crystal  space group  case  method  remark  result
B(OH)₂-OSi(OH)₃ + H₃O⁺ acid hydrolysis reaction in water (B-O cleavage, borosilicate glass cluster model)  -  associative attack at 1 molar etchant, with 3 more water molecules included explicitly  r²SCAN-D4/SMD//B3LYP-D4  this method missed its lab check; in ωB97M-V/SMD it lies below a neighboring minimum, so is no barrier from that side; probably too high, as the hydronium must stay beside the bond  ΔG of TS2 vs. separated reactants (H transfer, 25 °C) 55.8 kJ/mol
indium(III) nitride  P6₃mc  Zn solute atom at an In lattice site near the I1 SF on (0001), net charge -1 e  PBEsol on r²SCAN geometries  not checked against measurements  dopant segregation energy at the site closest to the fault plane, taken from the side of the polar fault with the lower dopant energy, negative values meaning segregation is favored 0.085 eV; dopant segregation energy at the most favorable site near the fault, taken from the side of the polar fault with the lower dopant energy, negative values meaning segregation is favored 0.004 eV
dissociative attachment of a free electron to SF₆ (gas phase, products SF₅⁻ and F)  -  -  ωB97M-V//ωB97X-D3(BJ)  not checked against measurements  reaction threshold energy from thermochemistry at 0 K 0.26 eV
amorphous InGaZnO4 of low density (5.24 g/cm³)  -  In atom (bonded to 6 O; 2.80 Å from the defect) at interstitial H (charge +1; as a hydroxyl; nearest metals Zn at 2.4 Å, Zn at 2.4 Å, In at 2.7 Å, In at 2.7 Å and In at 2.7 Å)  HSE06 on r²SCAN geometries  such values missed their lab check, which had only other elements; a learned potential made the glass  C_Q(¹¹⁵In) -228 MHz
amorphous ternary oxide containing indium and gallium in a mole ratio of 1 to 2  -  In atom (neighbours O at 2.09, 2.09, 2.13, 2.16 and 2.21 Å; nearest metal Ga at 3.11 Å; 3.81 Å from the defect) at an O vacancy (charge +1; the missing O was bonded to 4 In; nearest metals In at 2.2 Å, In at 2.3 Å, In at 2.3 Å, Ga at 3.3 Å and Ga at 3.6 Å)  HSE06 on r²SCAN geometries  not checked against measurements; a learned potential made the glass; it may ionize in a larger cell; this method's Ga and In couplings were 30 to 70% too small in two measured radicals; the isotropic part lacks core polarization; this form is never the stable one in HSE06  isotropic ¹¹⁵In HFCC 120 MHz; smallest-magnitude principal value of the ¹¹⁵In hyperfine tensor 119 MHz; ¹¹⁵In HFCC (intermediate-magnitude principal component) 119 MHz; largest-magnitude principal value of the ¹¹⁵In hyperfine tensor 123 MHz
β-trisilicon tetranitride  -  technetium-on-silicon substitution (TcSi), most stable geometry for each charge state  r2SCAN  not checked against measurements  relaxation volume at charge -1, Fermi level at the top of the valence band 8.6 Å^3; relaxation volume for q = -1, E_F at the CBM 6.2 Å^3; dE_f/dε_∥ ((001) biaxial strain, tension positive, charge state -1, E_F = E_VBM) -157 meV/%; strain derivative of the defect formation energy for uniaxial stress along [100] (tensile strain positive), charge state -1, E_F at the VBM, minimum over defect orientations -121 meV/%; maximum strain derivative of the defect formation energy over orientations, uniaxial tension along [100], charge state -1, Fermi level at the VBM -5 meV/%
β-Ga₂O₃(010) slab with a fluorinated surface holding 11.6 F per nm²  -  ligand transfer F* + AlCl(CH3)2 → Cl* + AlF(CH3)2, which hands Cl to a top Ga atom (originally bonded to 3 F and 2 O; already with 1 Cl in place of as many F), cell area 1.37 nm²  r²SCAN+rVV10  this method missed its lab check on barriers; a higher saddle may lie on the way; other bonds change too; the ligand ends on another atom; the surface is metastable, as it has a lower form  highest overall barrier between any state and a later state, with the desorption step counted 1.61 eV
TS2 for Ge–Si bond cleavage in GeF₃-SiH₃ (SiGe cluster model) by aqueous OH⁻  -  3 further explicit waters, etchant at 1 mol/L, associative path; at this point: Ge-O forms, Ge-Si breaks and H transfer  B3LYP-D4/C-PCM  -  Ge(central)–Si(leaving) bond length 3.456 Å; magnitude of the unstable-mode frequency 212 cm⁻¹; germanium–oxygen separation along the forming bond 1.911 Å; angle between the incoming and leaving groups at the reaction center 64 °
F-terminated Si(100)-(2×1) (one F per dimer atom)  -  etch step (*Si)2(*SiF)SnF + HF(g) → (*Si)(*SiF)SnF2 + *SiH (HF breaking the Sn-Si back bond; Sn in place of the reacting Si atom), in-plane cell area of 1.18 nm²  transition-state theory on HSE06-D3(BJ)//r²SCAN+rVV10 with a ωB97M-V cluster correction  r2SCAN+rVV10 missed its lab check on barriers  log₁₀ of the barrier-crossing rate (s⁻¹ per free site) from the gas phase at 25 °C and 1 Torr -17.8; log₁₀ of the barrier-crossing rate (s⁻¹ per free site) from the gas phase at 250 °C and 1 Torr -8.9; log₁₀ of the barrier-crossing rate (s⁻¹ per free site) from the gas phase at 600 °C and 1 Torr -4.1; base-10 logarithm of the first-order rate constant in s⁻¹ for reaction of the adsorbed reactant at 25 °C -16.8; base-10 logarithm of the first-order rate constant in s⁻¹ for reaction of the adsorbed reactant at 250 °C -4.0; base-10 logarithm of the first-order rate constant in s⁻¹ for reaction of the adsorbed reactant at 600 °C 2.8
reaction [NiCl₃(H₂O)₃]⁻ + Cl⁻ ⇌ [NiCl₄(H₂O)₂]²⁻ + H₂O in aqueous solution  -  -  r²SCAN-D4/SMD//B3LYP-D4 with no outer waters  the same calculation in ωB97M-V/SMD missed its lab check; the method's mean absolute error on like measurements is 8.8 log units; a species may have a lower form  log₁₀ K_bind (25 °C) -0.7
amorphous mixed oxide of indium, gallium and zinc in the atomic proportions 3:2:1  -  In atom (with a share of the trapped electrons; neighbours O at 2.22, 2.24, 2.26, 2.27, 2.30 and 2.58 Å; nearest metal In at 2.89 Å; 4.71 Å from the defect) at interstitial H (charge -1; as a hydroxyl; nearest metals Zn at 2.3 Å, In at 2.5 Å, Ga at 2.6 Å, In at 2.8 Å and In at 3.4 Å)  LAK ΔSCF on r²SCAN geometries  not checked against measurements; a learned potential made the glass; it may ionize in a larger cell; metals trap two of the electrons, and in HSE06 such forms are almost never as stable as charge +1; without the cell's charged background, about 0.2 eV higher per unit of positive charge  XPS chemical shift ΔE_b of the In 3d level relative to its mean in the defect-free film -0.18 eV
gas-phase dissociative ionization e⁻ + SiCl3(OtBu) → SiCl2(OtBu) + Cl⁺ + 2 e⁻  -  -  B2GP-PLYP-D3(BJ)//ωB97X-D3(BJ)  not checked against measurements  reaction threshold energy from thermochemistry at 0 K 17.62 eV
reaction Mo(acac)3(g) + 3/4 (CH3)2NNH2(g) → Mo(s) + 3/4 CH3NCH2(g) + 45/8 C2H4(g) + 3 CO2(g) + 3/4 HCN(g)  -  acac: acetylacetonate  rev-vdW-DF2  this method missed its lab check, putting depositions too far uphill  electronic contribution to the reaction energy 5.84 eV; free energy change of the reaction at 200 °C, 1 bar of each gas -1.03 eV; free energy change of the reaction at 300 °C, 1 bar of each gas -2.33 eV; free energy change of the reaction at 400 °C, 1 bar of each gas -3.61 eV
CH₃I adsorbed on the Al/Co-terminated CoAl(110) surface  -  -  RPBE//rev-vdW-DF2  the same calculation in rev-vdW-DF2 missed its lab check on binding energies  harmonic-oscillator adsorption free energy at 10 Pa, 200 °C 0.85 eV; harmonic-oscillator adsorption free energy at 10 Pa, 300 °C 1.08 eV; harmonic-oscillator adsorption free energy at 10 Pa, 400 °C 1.30 eV
gas-phase dissociation Fe(allyl)2⁻ → Fe(allyl)⁻ + allyl  -  -  ωB97M-V//ωB97X-D3(BJ)  not checked against measurements; a ground state's spin is unsure  0 K dissociation energy 2.70 eV
amorphous ternary oxide containing gallium and zinc in a mole ratio of 2 to 1  -  Ga atom (neighbours O at 1.82, 1.87 and 1.89 Å; H at 1.57 Å; nearest metal Ga at 2.85 Å; 1.57 Å from the defect) at an O vacancy holding one H (charge +1; as H on metal; the missing O was bonded to 2 Ga and 1 Zn; nearest metals Ga at 1.8 Å, Zn at 2.0 Å, Ga at 2.5 Å, Zn at 3.1 Å and Ga at 3.3 Å)  r2SCAN  such values missed their lab check; a learned potential made the glass  gallium-71 quadrupolar coupling C_Q 21.2 MHz; η_Q 0.70